Simulation summary

Task: estimate the PBEsol result for Li2AgNbS4 (P-42m) (remark: doubtful: the cell and its end members may not have kept one structure).
Answer: formation energy referenced to the P-43m phases of Li3NbS4 and Ag3NbS4 -8.843 meV per atom